{"formula": "single Br atom on free-standing 1L h-BN with a four-atom vacancy of one B plus its three first neighbours", "xc": "HSE06-D3(BJ) on r2SCAN+rVV10 geometries", "remark": "r2SCAN+rVV10 missed the one such barrier measured; bonds of the sheet break open; partly strain, at r2SCAN+rVV10's lattice constant", "barrier to pass through the sheet from where it lands [eV]": 1.34, "energy relative to the free atom (at the transition state for passing through) [eV]": -0.33, "energy relative to ½ Br2 (at the transition state for passing through) [eV]": 0.82, "energy relative to an adatom on the pristine sheet (at the transition state for passing through) [eV]": 0.10}
{"formula": "atomic F (one atom) on free-standing graphene with a single-ring hexavacancy lined by 6 N atoms in place of its rim carbons", "xc": "rev-vdW-DF2 on r2SCAN+rVV10 geometries", "remark": "r2SCAN+rVV10 missed the one such barrier measured; partly strain, at r2SCAN+rVV10's lattice constant", "barrier to pass through the sheet from where it lands [eV]": 0.75, "energy relative to the free atom (at the transition state for passing through) [eV]": -1.10, "energy relative to ½ F2 (at the transition state for passing through) [eV]": 0.07, "energy relative to an adatom on the pristine sheet (at the transition state for passing through) [eV]": 0.79}
{"formula": "single Cd atom on freestanding h-BN monolayer with a 21.8° tilt grain boundary of pentagon-heptagon (5-7) pairs containing N-N bonds", "xc": "r2SCAN+rVV10", "remark": "not checked against measurements", "barrier to pass through the sheet from where it lands (from above) [eV]": 5.06, "barrier to pass through the sheet from where it lands (from below) [eV]": 5.01}
{"formula": "Sr adatom on a free-standing 1T-PtSe2 monolayer containing a single top-layer Se vacancy", "xc": "rev-vdW-DF2 on r2SCAN+rVV10 geometries", "remark": "not checked against measurements", "barrier to pass through the sheet from where it lands (from above) [eV]": 2.35, "barrier to pass through the sheet from where it lands (from below) [eV]": 1.80}
{"formula": "1H-MoS2 monolayer (free-standing) with two nearest-possible S vacancies on opposite faces, plus one F atom", "xc": "r2SCAN+rVV10", "remark": "r2SCAN+rVV10 missed the one such barrier measured; bonds of the sheet break open; only between two bound sites, not for getting free; leaving the opening costs more", "barrier to pass through the sheet from where it lands [eV]": 2.12}
{"formula": "single H atom on a freestanding h-BN monolayer with one N vacancy", "case": "relaxed defect not equivalent on both faces, the upper face chosen by convention", "xc": "rev-vdW-DF2 on r2SCAN+rVV10 geometries", "remark": "r2SCAN+rVV10 missed the one such barrier measured; only between two bound sites, not for getting free; leaving the opening costs more; partly strain, at r2SCAN+rVV10's lattice constant", "barrier to pass through the sheet from where it lands (from above) [eV]": 1.90, "barrier to pass through the sheet from where it lands (from below) [eV]": 1.90}
{"formula": "single selenium atom on a pristine suspended single-layer 1H-WSe2 membrane", "xc": "rev-vdW-DF2 on r2SCAN+rVV10 geometries", "remark": "r2SCAN+rVV10 missed the one such barrier measured; bonds of the sheet break open; new bonds form within the sheet; the atom probably desorbs more easily than it passes; the top is a crossing of two spin states, not a saddle; changing places with one of the sheet's atoms may be far easier; partly strain, at r2SCAN+rVV10's lattice constant", "barrier to pass through the sheet from where it lands [eV]": 5.19}
{"formula": "one B atom on free-standing monolayer h-BN with a six-atom hole (one ring) whose 6 rim atoms each carry one H", "xc": "r2SCAN+rVV10", "remark": "r2SCAN+rVV10 missed the one such barrier measured; bonds of the sheet break open; a trap on the path costs more to leave; changing places with one of the sheet's atoms may be far easier", "barrier to pass through the sheet from where it lands [eV]": 1.05}
{"formula": "one V atom on free-standing monolayer 1T-PtSe2 with one Pt vacancy", "xc": "r2SCAN+rVV10", "remark": "not checked against measurements; the top is a crossing of two electronic states; a trap on the path costs more to leave; from below, a trap on the path costs more to leave; assumes that the spin changes freely; leaving the opening costs more", "barrier to pass through the sheet from where it lands (from above) [eV]": 0.12, "barrier to pass through the sheet from where it lands (from below) [eV]": 1.65}
{"formula": "single Ga atom on free-standing ML 1H-WS2 with an in-plane S divacancy, both vacancies in the top face at adjacent sites", "xc": "HSE06+rVV10 on r2SCAN+rVV10 geometries", "remark": "not checked against measurements", "barrier to pass through the sheet from where it lands (from above) [eV]": 3.96, "barrier to pass through the sheet from where it lands (from below) [eV]": 3.47}
{"formula": "single S atom on free-standing 1L h-BN with a four-atom vacancy of one N plus its three first neighbours", "xc": "RPBE-D3(0) on r2SCAN+rVV10 geometries", "remark": "r2SCAN+rVV10 missed the one such barrier measured; bonds of the sheet break open; the top is no saddle, but the path's highest minimum; only between two bound sites, not for getting free; leaving the opening costs more; partly strain, at r2SCAN+rVV10's lattice constant", "barrier to pass through the sheet from where it lands [eV]": 0.00, "barrier to pass through the sheet from its deepest site [eV]": 0.04}
{"formula": "one Cs atom on suspended single-layer 1H-MoSe2 with a vacancy cluster of one Mo plus three nearest-neighbour Se atoms, cut from the top face", "xc": "RPBE on r2SCAN+rVV10 geometries", "remark": "not checked against measurements", "barrier to pass through the sheet from where it lands (from above) [eV]": 4.23, "barrier to pass through the sheet from where it lands (from below) [eV]": 4.05}